{"compound": "ZrTiTa2Nb4Ge4", "space_group": "I4mm", "method": "r2SCAN meta-GGA", "volume [Å³/atom]": 17.4}
{"compound": "ZnCs₂F₅", "space_group": "#123", "method": "r2SCAN+SOC", "volume [Å³/atom]": 21.3}
{"compound": "BaAg2", "space_group": "P6/mmm", "method": "HSEsol", "elastic constant C13 [GPa]": 22.72, "elastic constant C33 [GPa]": 38.97, "elastic constant C44 [GPa]": 18.42, "Poisson's ratio (Hill average)": 0.303, "longitudinal speed of sound in a polycrystal [km/s]": 2.937, "transverse speed of sound in a polycrystal [km/s]": 1.560}
{"compound": "Pt₃ScLu₂Li₃Ge₃", "space_group": "#44", "method": "DFT (PBEsol)", "lowest optical phonon at the zone centre (negative if imaginary) [cm⁻¹]": 60.38}
{"compound": "Lu₃MgO", "space_group": "#221", "method": "SCAN+rVV10", "volume [Å³/atom]": 19.9}
{"compound": "MgCdPb2N4", "space_group": "I-4", "method": "DFT (PBEsol)", "remark": "without LO-TO splitting", "top optical phonon [cm-1]": 533}
{"compound": "Zr2NbRh", "space_group": "P4/mmm", "method": "r2SCAN-L", "density of states within about 0.2 eV of the Fermi level [states/eV per atom]": 1.034, "mean Fermi velocity [10⁵ m/s]": 3.422}
{"compound": "Co₂ZrP₂", "space_group": "#164", "method": "vdW-DF3-opt2", "remark": "without LO-TO splitting", "top optical phonon [cm-1]": 408}
{"compound": "ZnHg₅MgTe₇", "space_group": "#160", "method": "MACE-MPA-0 (machine-learned potential)", "bulk modulus [GPa]": 36}
{"compound": "GeHf₂SiSb₂", "space_group": "#115", "method": "PET-OMat-S (machine-learned potential)", "volume [Å³/atom]": 20.5}
{"compound": "rock-salt magnesium selenide", "system": "at 3 GPa", "method": "r2SCAN meta-GGA", "calculated smallest direct gap [eV]": 3.750, "observed": "MgSe (zinc blende, F-43m) at ambient pressure: band gap = 4.05 eV (300 K)"}
{"compound": "MgTe", "space_group": "F-43m", "system": "+2.4% uniaxial strain along [001]", "method": "PET-OMat-S (machine-learned potential)", "mean lattice thermal conductivity at 300 K [W/(m K)]": 15.46, "lattice thermal conductivity across the c axis at 300 K [W/(m K)]": 15.08, "lattice thermal conductivity along the c axis at 300 K [W/(m K)]": 16.22, "mean lattice thermal conductivity at 300 K with a single isotope of each element [W/(m K)]": 16.05}
{"compound": "Pd₂LaCaAs₂", "space_group": "#164", "method": "DFT-LDA", "density of states within about 0.2 eV of the Fermi level [states/eV per atom]": 0.313}
{"compound": "Ga₂In₃P₅", "space_group": "#119", "method": "DFT (PBEsol)", "hole mass (harmonic mean over directions) [m_e]": 0.151, "shear modulus (Hill average) [GPa]": 38.33, "Young's modulus (Hill average) [GPa]": 97.83, "elastic constant C11 [GPa]": 131.0, "elastic constant C12 [GPa]": 30.60}
{"compound": "ZrAg₃KSe₄", "space_group": "#215", "method": "PET-OMat-S (machine-learned potential)", "shear modulus (Hill average) [GPa]": 4.41, "Young's modulus (Hill average) [GPa]": 12.57, "elastic constant C11 [GPa]": 43.79, "elastic constant C12 [GPa]": 20.15, "elastic constant C44 [GPa]": 1.95, "Poisson's ratio (Hill average)": 0.425}
{"compound": "BeZnSe₂", "space_group": "#122", "system": "+1.5% shear strain between [110] and [001]", "method": "r2SCAN meta-GGA", "lowest optical phonon at the zone centre (negative if imaginary) [cm⁻¹]": 90.48, "mean electronic relative permittivity": 5.999, "long-wavelength refractive index (mean over directions)": 2.449}
{"compound": "K2IClF2", "space_group": "I4mm", "method": "DFT (PBEsol)", "volume [Å³/atom]": 24.8}
{"compound": "RhRu", "space_group": "#129", "method": "revTPSS", "density of states within about 0.2 eV of the Fermi level [states/eV per atom]": 1.042, "mean Fermi velocity [10⁵ m/s]": 5.529}
{"compound": "AlGa₂InSb₂As₂", "space_group": "#8", "method": "HSE06 hybrid DFT", "calculated smallest direct gap [eV]": 0.869}
{"compound": "Sr3SnSe4", "space_group": "Cmmm", "method": "DFT-LDA", "remark": "doubtful: it includes the strain energy of another functional's geometry", "energy of formation [eV/atom]": -1.66}
{"compound": "PbSr₄S₅", "space_group": "#139", "method": "PET-MAD-S 1.6 (machine-learned potential)", "bulk modulus [GPa]": 54}
{"compound": "monoclinic AlNbO4", "space_group": "C2/m", "method": "DD-PBE0", "calculated smallest direct gap [eV]": 6.189}
{"compound": "NaAlSe2", "space_group": "P-3m1", "method": "DFT (PBEsol)", "hole mass (harmonic mean over directions) [m_e]": 0.525, "shear modulus (Hill average) [GPa]": 30.82, "Young's modulus (Hill average) [GPa]": 76.90, "elastic constant C11 [GPa]": 111.5, "elastic constant C12 [GPa]": 36.69}
{"compound": "ZrHf₃", "space_group": "#25", "system": "on the lattice of Sc3Zr", "method": "r2SCAN meta-GGA", "calculated band gap [eV]": 0.00}